Simulation summary

The reaction HfCl4 → HfCl3* + Cl* (opening one of the surface's Si-N bonds) on amorphous Si$_3$N$_4$ with F and NH surface densities of 4.3 and 4.3 nm⁻², respectively (cell footprint 1.16 nm², gas pressure set to 10 Pa) was studied in transition-state theory on rev-vdW-DF2//r2SCAN+rVV10 (remark: this method missed its lab check on sticking probabilities; its edge-sharing tetrahedra may be unusually reactive; one patch of a glass that a learned potential made; the product can fall back, so it assumes a further step that takes 1 s; the saddle covers only part of the step; the slab has a lower form; with estimated vibrations), where its log10 of the net rate per site in s⁻¹ at 150 °C, ignoring competing reactions equals -10.7, its log10 of the net rate per site in s⁻¹ at 250 °C, ignoring competing reactions equals -11.3, its log10 of the net rate per site in s⁻¹ at 350 °C, ignoring competing reactions equals -11.7 and its log10 of the net rate per site in s⁻¹ at 450 °C, ignoring competing reactions equals -12.0.